DFT results

DD-RSH-CAM run on zinc blende indium phosphide, point defect I_{P} finished: I–In nearest-neighbour bond length for charge +2 = 2.94 Å, off-center distance of the I dopant, charge state +2 = 0.03 Å
HSE06 run on zinc blende indium arsenide [F-43m, cubic], point defect I_{As} finished: I–In nearest-neighbour bond length for charge +2 = 3.01 Å, off-center distance of the I dopant, charge state +2 = 0.04 Å